Task: estimate the PET-OMAD-S (machine-learned potential) result for SnSi4C3Ge2 [P3m1].
Answer: lowest zone-centre optic mode frequency (negative when imaginary) 59.42 1/cm

As measured, SnSe (Pnma) has a work function of 3.9 eV.
Task: estimate the PBE result for the (110) facet of rocksalt SnSe (14.9 Å film).
Answer: work function Φ 3.9 eV

Task: estimate the SevenNet-0 (machine-learned potential) result for CrMoC2 [P-3m1, trigonal].
Answer: incompressibility 258 GPa

Q: What does PW91 give for a neutral Mn-on-Ba antisite defect in MnBaO3 [P6_3mc, hexagonal] (30-atom cell, from the pure elements) (remark: doubtful: it includes the strain energy of another functional's geometry)?
A: The defect formation enthalpy ΔHf is 5.4 eV.

Task: estimate the PBE result for the (100) surface of InAlN2 [Pna21] (14.4 Å film).
Answer: CBM depth below vacuum 4.3 eV

Task: estimate the r²SCAN+rVV10 result for PtTe [R-3m, rhombohedral] (remark: doubtful: two programs disagree under rev-vdW-DF2).
Answer: heat of formation -0.4 eV per atom

Task: estimate the PBEsol result for BaPb2As2O8 [P1].
Answer: Ba–neighbour distance averaged over the 5 closest atoms 2.740 Å

Q: What does PBE+D3(BJ) give for Hg2SiO4 [Fddd, orthorhombic]?
A: The a-axis lattice constant is 6.531 Å, the lattice parameter b is 10.85 Å and the cell parameter along the c axis is 11.39 Å.

Q: What does PET-OMat-S (machine-learned potential) give for V2Ti2Si3Ge [Fmm2, orthorhombic]?
A: The incompressibility is 142 GPa.

Task: estimate the PBEsol result for a (001) film of Ba2IrO4 (about 13 Å thick (on the ordered crystal's own axes)).
Answer: calculated Eg 0.0 eV

Q: What does PBE give for the (100) facet of Co2ReWP2 [Pmn2_1, orthorhombic] (7.6 Å film)?
A: The nearest-neighbor distance averaged over all atoms is 2.274 Å, the distance between the top and bottom atomic planes of the slab is 5.939 Å and the shortest interatomic distance d_min is 2.201 Å.

Task: estimate the PBE result for the (110) facet of Pd2BC2 [I4/mmm, tetragonal] (4.1 Å film).
Answer: surface energy γ 0.9 J m⁻²

Q: What does PBEsol+D3(BJ) give for N substituting for S in Sn2SSe3 [P3m1] (1 in 4) (remark: doubtful: it includes the strain energy of another functional's geometry)?
A: The substitutional energy is 2.7 eV.

Q: What does rev-vdW-DF2 give for a 2D sheet of BN [P-6m2, hexagonal] (2 layers)?
A: The energy of cleavage is 0.4 J m⁻².

Q: What does r²SCAN+D3(BJ) give for a substitutional Cl impurity at the Te site in CdI2-type ZrTe2 (1 in 18)?
A: The a-axis lattice constant is 3.964 Å, the cell parameter along the c axis is 6.744 Å, the mean dopant–neighbour distance over the 3 closest atoms is 2.731 Å and the ΔV/V (per-atom volumes) is -0.653 %.

Task: estimate the HSE06@PBE result for the (100) facet of alpha-CdSO4 (13.0 Å film).
Answer: calculated Eg 4.9 eV